Calculated properties

formula	space group	method	result
Sr2Ni3AgSb4	P-4m2, no. 115	r2SCAN	bulk modulus 78 GPa
Na3Ba(O2)4	I4/mmm, no. 139	r2SCAN	mean Bader charge (Na) 0.89 e; mean Bader charge (Ba) 1.63 e; mean Bader charge (O) -0.54 e
Ta2NbW	Fm-3m, no. 225	r2SCAN	reflectance (450 nm) 49 %; reflectance (550 nm) 46 %; reflectance (633 nm) 51 %; reflectance (650 nm) 53 %
CrMnPtGa	F-43m	r2SCAN	formation energy -0.45 eV per atom
MnInPuCl6	P-31c, no. 163	r²SCAN+U+rVV10	formation energy -1.78 eV per atom
TlAg5Te4	Immm, no. 71	r²SCAN+rVV10	interband ε2 (0.5 eV) 31; interband ε2 (0.75 eV) 20; interband ε2 (1 eV) 16; interband ε2 (1.25 eV) 10; interband ε2 (1.5 eV) 6.1; interband ε2 (2 eV) 5.7
TlIBr	I4/mmm, no. 139	r²SCAN+rVV10	elastic constant (C11) 22.7 GPa; elastic constant (C12) 14.0 GPa; elastic constant (C13) 3.6 GPa; elastic constant (C33) 53.4 GPa; elastic constant (C44) 0.9 GPa; elastic constant (C66) 14.3 GPa
GaGe2Bi	I-42d, no. 122	r²SCAN+rVV10	volume 27.1 Å³ per atom
Y4Ni3Rh	Pmm2, no. 25	r2SCAN	interband ε2 (0.5 eV) 31; interband ε2 (0.75 eV) 21; interband ε2 (1 eV) 29; interband ε2 (1.25 eV) 32; interband ε2 (1.5 eV) 29; interband ε2 (2 eV) 21
SrCa2BN3	P4/mmm	r2SCAN	field gradient Vzz (Sr) 15.0 ×10²¹ V/m²; field gradient's asymmetry (Sr) 0.00; quadrupole coupling size (Sr) 110 MHz; highest NQR line (Sr) 18.4 MHz; field gradient Vzz (Ca) -0.20 ×10²¹ V/m²; field gradient's asymmetry (Ca) 0.00
ordered Hf0.5Zr0.5O2	P2_1, no. 4	r2SCAN	shear modulus 112 GPa; Young's modulus 287 GPa; Poisson ratio 0.28; density 8.20 g/cm³; hydrostatic bulk modulus 213 GPa; universal anisotropy index 0.19
FrNaCdSe2	I-4m2, no. 119	r²SCAN+rVV10	formation energy -1.14 eV per atom
VCo5	Cmmm, no. 65	r2SCAN	volume 11.0 Å³ per atom
Y6Mg5In	Cmmm, no. 65	r2SCAN	unscreened plasma energy of free electrons 3.02 eV; least unscreened plasma energy over polarisations 2.79 eV; lowest plasmon 11.69 eV; plasmonic quality −ε1/ε2 at 633 nm 0.08; sunlight absorbed by an opaque piece 46 %; daylight through a 10 nm film 28 %
CrV3O9	C2/c, no. 15	r²SCAN+U	bulk modulus 44 GPa
Ca2Au3Ga5	Ibam, no. 72	r2SCAN	colour CIELAB (L*) 82; colour CIELAB (a*) -2; colour CIELAB (b*) 7; colour CIELAB (C*) 7